Simulation summary

| compound | symmetry | system | functional | remark | classical thermal barrier for electron capture from the 1D configuration-coordinate model, starting charge state 0 [eV] | Marcus activation energy for electron capture by the defect in charge state 0 [eV] |
|---|---|---|---|---|---|---|
| alpha-Al<sub>2</sub>O<sub>3</sub> | R-3c | F<sub>O</sub>–V<sub>O</sub> pair, total magnetic moment 1 μB for q = 0 and 0 μB for q = -1 | DFT (r2SCAN) | such barriers missed their lab check, and real ones can be far lower | 0.06 | 0.06 |